First-principles data

rhombohedral PaLaO4 in R-3m, temperature: 300 | Boltzmann equation in PET-MAD, on a structure that the potential relaxed and DFT didn't | direction-averaged lattice thermal conductivity at room temperature from the phonon BTE with a machine-learning interatomic potential 5.08 W m-1 K-1 | lattice thermal conductivity (LTC) along the highest-LTC direction, MLFF-based BTE, 300 K 6.41 W m-1 K-1 | smallest principal value of the MLIP-based BTE lattice thermal conductivity tensor at room temperature 4.41 W m-1 K-1 | κ_ph anisotropy ratio (max/min, 300 K, MLFF + BTE) 1.45 | direction-averaged LTC in the isotopically pure limit at room temperature (MLP-based phonon BTE) 5.08 W m-1 K-1 | mean ratio of phonon linewidth to phonon frequency at room temperature from the Boltzmann equation with MLIP force constants 3.73 %
Th2CN4 in P-3m1, temperature: 300 | Boltzmann equation in PET-MAD, on a structure that the potential relaxed and DFT didn't | direction-averaged lattice thermal conductivity at room temperature from the phonon BTE with a machine-learning interatomic potential 6.39 W m-1 K-1 | lattice thermal conductivity (LTC) along the highest-LTC direction, MLFF-based BTE, 300 K 7.44 W m-1 K-1 | smallest principal value of the MLIP-based BTE lattice thermal conductivity tensor at room temperature 4.28 W m-1 K-1 | κ_ph anisotropy ratio (max/min, 300 K, MLFF + BTE) 1.74 | direction-averaged LTC in the isotopically pure limit at room temperature (MLP-based phonon BTE) 6.39 W m-1 K-1 | mean ratio of phonon linewidth to phonon frequency at room temperature from the Boltzmann equation with MLIP force constants 3.55 %